unsupported 4-cation-layer HfO₂ (100) slab cleaved from the centrosymmetric orthorhombic Pbcn phase, indices based on a 4.9 × 5.7 × 5.2 Å unit cell, bare surfaces by one-shot HSE06 on r2SCAN+rVV10 orbitals and geometries (remark: this method missed its lab check; the k-mesh can miss a band edge) → bulk-referenced ionization potential (average of the two surfaces) 8.89 eV
antipolar Pbca ZrO₂ (100) slab in vacuum (6 cation layers), hkl for a 10.1 × 5.3 × 5.1 Å cell, ε_biax = -1.5%, bare by r2SCAN+rVV10 (remark: not checked against measurements; the k-mesh can miss a band edge) → IP (average of both sides) 7.37 eV, mean electron affinity of the two faces 3.20 eV, calculated bandgap (counting any surface states) 4.17 eV
antipolar Pbca Hf₀.₅Zr₀.₅O₂ (100) slab in vacuum (6 cation layers), Miller indices referred to a 10.0 × 5.2 × 5.1 Å cell, alternating Hf and Zr planes, 2 H₂O adsorbed per 27 Å² cell on each surface by HSE06 on r2SCAN+rVV10 geometries (remark: this method missed its lab check; sensitive to the arrangement of H; the k-mesh can miss a band edge) → bulk-referenced ionization potential (average of the two surfaces) 8.14 eV